Compound	Case	Functional	Remark	Result
[WO2(C2H3O2)(OH)3]²⁻ in aqueous solution	distorted octahedral, singlet, ligand bound by 1 carboxyl O; ligand, in any protonation state: acetate	ωB97M-V/SMD//B3LYP-D4 with no outer waters	-	W partial atomic charge (IAO) 2.05 e; intrinsic atomic orbital charge on the acetate ligand -0.73 e; mean IAO fragment charge per hydroxido ligand -0.56 e; ⟨q_IAO(O_oxo)⟩ -0.82 e; IAO charge on the most positive H 0.381 e
[WCl6]- in aqueous media	S = 1/2 state in an octahedral environment	ωB97M-V/SMD//B3LYP-D4 with no outer waters	a structure keeps a stray imaginary mode	W partial atomic charge (IAO) 1.35 e; mean IAO partial charge on the Cl ligands -0.39 e; spin population on W 0.88
[WO2(C2O4)(OH)(H2O)]- in aqueous media	distorted octahedral, singlet, ligand bound by 2 carboxyl O; ligand, in any protonation state: oxalate	ωB97M-V/SMD//B3LYP-D4 with no outer waters	-	W partial atomic charge (IAO) 2.06 e; intrinsic atomic orbital charge on the oxalate ligand -1.36 e; ⟨q_IAO(O_oxo)⟩ -0.71 e; IAO charge on the water ligand 0.13 e; hydroxide ligand IAO charge -0.39 e; IAO charge on the most positive H 0.435 e
[W(OH)2(H2O)4]²⁺(aq)	octahedral, S = 1	ωB97M-V/SMD//B3LYP-D4 with no outer waters	-	W partial atomic charge (IAO) 1.81 e; mean IAO charge of the aqua ligands 0.23 e; mean IAO fragment charge per hydroxido ligand -0.37 e; IAO charge on the most positive H 0.458 e; spin population on W 1.89